| Formula | Case | Functional | Remark | Net spin moment of the cell [μB] | Largest spin moment on one atom [μB] |
|---|---|---|---|---|---|
| anti-ReO3 copper nitride | Ir_Cu, substitution level 1/24 | BEEF-vdW | doubtful: the moment doesn't fit the electron count, so bands are partly filled on this k-mesh | 1.111 | 0.614 |